crystal; case; theory; remark; Eb/n relative to isolated adatoms (positive = attractive) [eV]; adatom detachment energy (one atom, final state an isolated adatom) [eV]; Eb = (E_slab + n E_atom − E_cluster/slab)/n [eV]
supported Sb_3 cluster on bare GaN(10-10); lowest-energy structure found, unreacted with the surface; rev-vdW-DF2; the same calculation in r2SCAN+rVV10 missed its lab check; 0.68; 0.48; 3.13